We ran HSE06 on three-coordinated O vacancy next to Sn and Sc dopants in HfO2 (Δμ(O) = −3 eV) and found that its optical ionisation energy of the first captured electron is 3.75 eV and its E_bind is 1.35 eV. We ran VASP (PBEsol, Makov-Payne) on VO3 (threefold site) adjacent to Y in ZrO2 with Δμ(O) = −3.9 eV and found that its optical ionisation energy of the first captured electron is 1.77 eV, its defect correlation energy U is 0.620 eV and its E_bind is 0.615 eV.